Computed values

PBE predicts that LaN2Y [#166] has a formation energy from the elements of -1.45 eV per atom.

r2SCAN gives BeO6P2 [#14] a formation energy from the elements of -2.50 eV per atom.

PBE gives LiBeBN2 [P42/m] a formation energy from the elements of -0.83 eV per atom.

PBE predicts that Ca2Ni [R-3m] has a formation energy from the elements of 0.02 eV per atom.